DFT results

crystal  system  theory  remark  density of states at the Fermi level in cation plane 7 [per eV per cation]  density of states at the Fermi level in cation plane 8 [per eV per cation]  density of states at the Fermi level in cation plane 9 [per eV per cation]  density of states at the Fermi level in cation plane 10 [per eV per cation]  density of states at the Fermi level in cation plane 11 [per eV per cation]  density of states at the Fermi level in cation plane 12 [per eV per cation]
a shorted capacitor of tetragonal (P4mm) PbZr0.5Ti0.5O3 (001) between Rh-ended RhAl(001) electrodes  16 cation planes thick, ending in (Zr,Ti)O2 below and PbO above, ordered alloy, CsCl-type RhAl strained to fit the film, abrupt single-domain model, polarized away from the top interface, planes counted from the interface that the polarization points away from  r2SCAN+rVV10  not checked against measurements; the electrode is strained by up to 5.2%  2.2e-05  2.1e-06  2.5e-06  6.1e-06  1.2e-05  0.00017